Computed values

[LAK on r²SCAN geometries] low-density a-InGaZnO4 model with ρ = 5.53 g·cm⁻³, In atom (bonded to 4 O; to 5 O without the defect; 2.59 Å from the defect) at an O vacancy holding two H (charge +2; as one H on metal and a hydroxyl; the missing O was bonded to 3 In and 1 Ga; nearest metals Ga at 1.9 Å, In at 2.3 Å, In at 2.4 Å, In at 2.6 Å and In at 3.5 Å) (remark: such values missed their lab check, which had only other elements; a learned potential made the glass; includes a lasting rearrangement of the glass): C_Q (e²qQ/h) of ¹¹⁵In = -239 MHz
[r2SCAN] amorphous In-Ga-Zn oxide (In:Ga:Zn = 2:2:1), In atom (bonded to 6 O at 2.11 to 2.29 Å), defect-free, quenched sample 7 (remark: such values missed their lab check, which had only other elements; a learned potential made the glass): C_Q (e²qQ/h) of ¹¹⁵In = -186 MHz, asymmetry parameter η of the electric field gradient tensor = 0.66
[r2SCAN] a-In2O3, In atom (with a share of the trapped electrons; neighbours O at 2.17, 2.25, 2.26 and 2.33 Å; nearest metal In at 3.12 Å; 1.92 Å from the defect) at an O vacancy (charge 0; the missing O was bonded to 3 In; nearest metals In at 1.9 Å, In at 2.4 Å, In at 3.1 Å, In at 3.7 Å and In at 3.8 Å) (remark: such values missed their lab check, which had only other elements; a learned potential made the glass; the structure isn't a minimum in HSE06; it may ionize in a larger cell; includes a lasting rearrangement of the glass): C_Q (e²qQ/h) of ¹¹⁵In = 190 MHz, asymmetry parameter η of the electric field gradient tensor = 0.73
[r2SCAN] amorphous In-Zn mixed oxide with a molar In-to-Zn ratio of 5:1, In atom (bonded to 5 O; 2.78 Å from the defect) at interstitial H (charge -1; as a hydroxyl; nearest metals In at 2.6 Å, In at 2.7 Å, In at 2.8 Å, In at 2.9 Å and In at 2.9 Å) (remark: such values missed their lab check, which had only other elements; a learned potential made the glass; it may ionize in a larger cell; metals trap two of the electrons, and in HSE06 such forms are almost never as stable as charge +1; includes a lasting rearrangement of the glass): C_Q (e²qQ/h) of ¹¹⁵In = -175 MHz, asymmetry parameter η of the electric field gradient tensor = 0.08
[r2SCAN] amorphous In-Ga oxide (In:Ga = 2:1), In atom (bonded to 5 O at 2.04 to 2.24 Å), defect-free, quenched sample 1 (remark: such values missed their lab check, which had only other elements; a learned potential made the glass): C_Q (e²qQ/h) of ¹¹⁵In = 218 MHz, asymmetry parameter η of the electric field gradient tensor = 0.58
[HSE06 on r²SCAN geometries] non-crystalline In–Ga–Zn oxide with [In]:[Ga]:[Zn] = 10:1:1, In atom (bonded to 6 O at 2.11 to 2.32 Å), quenched, defect-free, sample ID 2 (remark: such values missed their lab check, which had only other elements; a learned potential made the glass; the sign means little, as η is near 1): C_Q (e²qQ/h) of ¹¹⁵In = -162 MHz
[r2SCAN] amorphous In-Ga mixed oxide with a molar In-to-Ga ratio of 3:1, In atom (bonded to 6 O; 3.36 Å from the defect) at interstitial H (charge -1; as H on metal; nearest metals In at 1.9 Å, In at 2.0 Å, Ga at 3.0 Å, In at 3.1 Å and In at 3.4 Å) (remark: such values missed their lab check, which had only other elements; a learned potential made the glass; usually not the lowest form at this charge; includes a lasting rearrangement of the glass): C_Q (e²qQ/h) of ¹¹⁵In = 58 MHz, asymmetry parameter η of the electric field gradient tensor = 0.30
[r2SCAN] non-crystalline In–Ga–Zn oxide with [In]:[Ga]:[Zn] = 3:1:2, In atom (bonded to 6 O at 2.18 to 2.35 Å), quenched, defect-free, sample ID 6 (remark: such values missed their lab check, which had only other elements; a learned potential made the glass): C_Q (e²qQ/h) of ¹¹⁵In = 185 MHz, asymmetry parameter η of the electric field gradient tensor = 0.63